DFT results

thermal ALD of iridium on the Ir(111) surface with (methylcyclopentadienyl)(1,5-cyclooctadiene)iridium(I), HI and H2 dosed in that order, doses: 10 Pa for 2 s then 100 Pa for 10 s then 100 Pa for 10 s, with 5 s purges, cod: 1,5-cyclooctadiene by a mean-field microkinetic model on optB88-vdW//rev-vdW-DF2 (worse than guessing on published processes) (remark: this model missed its lab check; the model has no sink for the precursor's carbon, so any that stays limits growth; no growth of Ir, with solid C favoured; that may be false, as this functional puts deposition too far uphill) → net Ir growth per cycle (100 °C) 0.00 atoms/nm², net Ir growth per cycle (300 °C) 0.024 atoms/nm²